Calculated properties

CaTiO3 [No. 148] was studied in HSE, where its net magnetic moment equals 0.0 μB per atom.
Hg2CdSe2S [Cmc21] was studied in r2SCAN+rVV10, where its net magnetic moment equals 0.0 μB per atom.
AgHg2GaS4 [I-42m] was studied in HSE, where its net magnetic moment equals 0.0 μB per atom.
Within r2SCAN+rVV10, LiRh2Sb [No. 225] is found to have a net magnetic moment of 0.0 μB per atom.
Within r²SCAN, Fe2CoAl [No. 129] is found to have a net magnetic moment of 1.6 μB per atom.
Within r2SCAN+rVV10, Ta4CoAs [No. 125] (remark: the magnetic order is undecided) is found to have a net magnetic moment of 0.0 μB per atom.
MgGeAs2 [I-42d] was studied in HSE, where its net magnetic moment equals 0.0 μB per atom.
Within r2SCAN+D4, LaZrRh [No. 129] is found to have a net magnetic moment of 0.0 μB per atom.
Within GGA-PBEsol, hexagonal Ni2Si is found to have a net magnetic moment of 0.0 μB per atom.
Ba3VO6 [No. 36] was studied in r²SCAN (remark: the magnetic order is undecided), where its net magnetic moment equals 0.1 μB per atom.
Within r2SCAN+U, Mg2MnF6 [No. 136] (remark: the magnetic order is undecided) is found to have a net magnetic moment of 0.6 μB per atom.
Within r2SCAN+U, Na3CrF6 [P21/c] (remark: the magnetic order is undecided) is found to have a net magnetic moment of 0.3 μB per atom.